Calculated properties

We ran RPBE on r²SCAN geometries on the (0001) lamella of four cubic-stacked layers in Mg in P6$_3$/mmc (both interfaces combined) (remark: not checked against measurements) and found that its fault energy is 74.0 mJ/m².
We ran LDA on r²SCAN geometries on the extrinsic stacking fault (ESF) on (0001) in BN in P6$_3$mc (remark: not checked against measurements) and found that its fault energy is -330 mJ/m².